[r2SCAN meta-GGA] Ce2NiB10 (#55), (010) slab, B-terminated, with Ni beneath: E_vac − E_F = 5.06 eV